cyclo[C(CH3)(SiCl)CHCHCHCH]* → MeCp* + SiCl* on Si-terminated PtSi(011) (b < a < c) was studied in harmonic transition-state theory on RPBE//rev-vdW-DF2 (remark: the surface itself rearranges; no saddle, as the path falls straight to the products), where its base-10 logarithm of the forward reaction rate constant in s⁻¹ at 200 °C equals 7.5, its base-10 logarithm of the forward reaction rate constant in s⁻¹ at 300 °C equals 8.7 and its base-10 logarithm of the forward reaction rate constant in s⁻¹ at 400 °C equals 9.5. Within r2SCAN on r2SCAN+rVV10 geometries, an N atom (in C4H12HfN2; bonded to 2 C and Hf) of the adsorbed product of the step O-H* + O-Hf(NMe2)3* → (O)2Hf(NMe2)2* + HNMe2 (earlier: Hf(NMe2)4 binds at O-H and loses NMe2 as HNMe2) on monoclinic HfO2(-111) hydroxylated to 2.3 bridged and 2.3 terminal OH groups/nm² (0.76 nm⁻² coverage) (remark: the product may have lower forms) is found to have a Bader atomic charge q(N) in the electronic ground state of -1.31 e, a Bader charge on core-ionised N, counting the hole's positive charge of -1.20 e and a ΔN_Bader of the adsorbate (core-hole state minus ground state, overestimates charge transfer) of 0.22. Within HSE, Mo on Li's site in ferroelectric LiNbO3 in R3c (remark: less sure for a partly filled d or f shell; a charge may not be stable; the host's gap is unsure) is found to have a (4+/3+) charge transition level above the VBM of 2.91 eV and a (4+/3+) charge transition level below the CBM of 2.32 eV. the reaction RhCl(PF3)2* + Al(CH3)2* → Al(CH3)2Cl* + Rh(PF3)2* on Rh(211) was studied in RPBE//rev-vdW-DF2 (remark: a bond is so stretched that an adsorbate may be little more than its pieces; the barrier may be far too high, as the path may not begin at the reactant's lowest pose; only an estimate, as no saddle converged), where its transition-state energy relative to the separately adsorbed reactants equals 0.72 eV.